V_N–F complex near the Si(001)/Si3N4 interface, 0.1 Å deep in Si, measured from interface 1 | r²SCAN (remark: one site in one model; not checked against measurements) | binding energy E_b referenced to an isolated F atom, positive for a bound state, with the defect charge unchanged at +1: 5.68 eV | binding energy E_b referenced to an isolated F atom, positive for a bound state, with the defect charge unchanged at 0: 5.91 eV | binding energy E_b with respect to a free F atom (E_F at the Si VBM, E_b > 0 if bound): 5.81 eV | E_b vs. free F atom (E_F at Si midgap, positive if bound): 5.91 eV | E_bind (isolated F atom reference, E_F = E_CBM(Si), > 0 if bound): 5.71 eV
C dangling bond (backed by three Si, a C adatom over a second-layer C) with added F near the interface of SiO2 on the polar faces of 4H-SiC, 0.4 Å into a-SiO2 from interface 1 (a-SiO2 on Si-face (0001) 4H-SiC) | HISS (remark: one site in one model; the site was built around H, so may be tight; a lower structure may be missing; not checked against measurements) | binding energy E_b referenced to an isolated F atom, positive for a bound state, with the defect charge unchanged at 0: 4.76 eV | energy required to remove the bound F as a free atom when the Fermi level lies at the 4H-SiC valence band maximum (VBM): 1.92 eV | fluorine binding energy referenced to the isolated atom (Fermi energy at the center of the 4H-SiC bandgap, positive if favorable): 3.75 eV | binding energy relative to an isolated F atom with the Fermi level at the conduction band minimum of 4H-SiC (positive = bound): 4.76 eV
a Si dangling bond (backed by one Ge, one O and one Si) with added F near the interface of HfO2/SiO2 on Si0.75Ge0.25(001) strained to Si, 0.6 Å into the Si0.75Ge0.25 from interface 1, the upper (001) face of Si0.75Ge0.25 against SiO2 | HSE06 (remark: one site in one model; the site was built around H, so may be tight; a lower structure may be missing; not checked against measurements) | binding energy E_b referenced to an isolated F atom, positive for a bound state, with the defect charge unchanged at 0: 5.95 eV | E_bind(F) (relative to the isolated atom, ε_F at the VBM of Si0.75Ge0.25, positive if exothermic): 5.69 eV | energy cost of removing the bound F as a free atom with E_F at mid-gap of Si0.75Ge0.25: 5.95 eV | F removal energy referenced to the free atom at E_F = E_v + E_g of Si0.75Ge0.25 (positive if bound): 5.95 eV
an O vacancy with added F near the interface of amorphous Al2O3 on amorphous InGaZn4O7, 0.2 Å into the amorphous Al2O3 from interface 1 | r²SCAN (remark: one site in one model; a nearby site is lower; a lower state of another sort isn't counted; a lower structure may be missing; not checked against measurements) | binding energy of F relative to a free F atom (positive if bound), Fermi level at the VBM of amorphous InGaZn4O7: 4.29 eV | E_b(F) at E_F = midgap of a-InGaZn4O7 (vs. free F atom, E_b > 0 means bound): 4.95 eV | F binding energy with E_F at the conduction band edge of a-InGaZn4O7 (free-atom reference, positive = bound): 5.61 eV
an O vacancy with added F near the interface of amorphous HfO2 on amorphous InGaZn4O7, 0.9 Å into the amorphous InGaZn4O7 from interface 2 | r²SCAN (remark: one site in one model; a nearby site is lower; a lower state of another sort isn't counted; a lower structure may be missing; not checked against measurements) | binding energy of F relative to a free F atom (positive if bound), Fermi level at the VBM of amorphous InGaZn4O7: 5.36 eV
O-deficient site (V_O) with added F close to the a-Al2O3/a-InGaZnO4 interface, d_int = 2.0 Å (in a-Al2O3, from interface #1) | HISS (remark: one site in one model; not checked against measurements) | binding energy E_b referenced to an isolated F atom, positive for a bound state, with the defect charge unchanged at +1: 7.10 eV
O vacancy with added F near the amorphous SiO2/amorphous InGaZnO4 interface (model 2), d_int = 2.1 Å (in a-InGaZnO4, from interface #2) | r²SCAN (remark: one site in one model; a lower structure may be missing; not checked against measurements) | binding energy of F relative to a free F atom (positive if bound), Fermi level at the VBM of amorphous InGaZnO4: 3.10 eV | E_b(F) at E_F = midgap of a-InGaZnO4 (vs. free F atom, E_b > 0 means bound): 3.85 eV | F binding energy with E_F at the conduction band edge of a-InGaZnO4 (free-atom reference, positive = bound): 4.61 eV
a Ge dangling bond (backed by three Ge) with added F near the interface of SiO2 on Ge(001), 0.7 Å into the Ge from interface 1 | HISS (remark: one site in one model; the site was built around H, so may be tight; a lower structure may be missing; not checked against measurements) | binding energy E_b referenced to an isolated F atom, positive for a bound state, with the defect charge unchanged at 0: 4.64 eV | binding energy E_b with respect to a free F atom (E_F at the Ge VBM, E_b > 0 if bound): 4.64 eV | E_b vs. free F atom (E_F at Ge midgap, positive if bound): 4.40 eV | E_bind (isolated F atom reference, E_F = E_CBM(Ge), > 0 if bound): 3.94 eV
O-deficient site (V_O) with added F close to the a-HfO2/a-InGaZnO4 interface, d_int = 0.8 Å (in a-InGaZnO4, from interface #1) | r²SCAN (remark: one site in one model; includes a wider rearrangement of the stack; not checked against measurements) | binding energy E_b referenced to an isolated F atom, positive for a bound state, with the defect charge unchanged at +1: 6.23 eV
an As dangling bond (backed by one As, one Ga and one In) with added F near the interface of Al2O3 on As-terminated In0.5Ga0.5As(001), 1.3 Å into the In0.5Ga0.5As from interface 2, the lower As-terminated (001) face of In0.5Ga0.5As against Al2O3 | HISS (remark: one site in one model; the defect moves or rebonds away from this site; the site was built around H, so may be tight; a lower structure may be missing; the passivant doesn't stay bonded at the defect; not checked against measurements) | E_bind(F) (relative to the isolated atom, ε_F at the VBM of In0.5Ga0.5As, positive if exothermic): 4.08 eV
N vacancy with added F near the interface of Al2O3 on GaN(0001), Al2O3/GaN interface 1, gallium-polar (0001) orientation of the GaN, 1.5 Å into the GaN | r²SCAN (remark: one site in one model; not checked against measurements) | binding energy E_b referenced to an isolated F atom, positive for a bound state, with the defect charge unchanged at 0: 5.13 eV
an O vacancy with added F near the interface of amorphous HfO2 on amorphous SiO2, 1.2 Å into the amorphous HfO2 from interface 1 | HISS (remark: one site in one model; a nearby site is lower; a lower state of another sort isn't counted; a lower structure may be missing; includes a wider rearrangement of the stack; not checked against measurements) | binding energy of F relative to a free F atom (positive if bound), Fermi level at the VBM of amorphous HfO2: 2.56 eV | E_b(F) at E_F = midgap of a-HfO2 (vs. free F atom, E_b > 0 means bound): 5.74 eV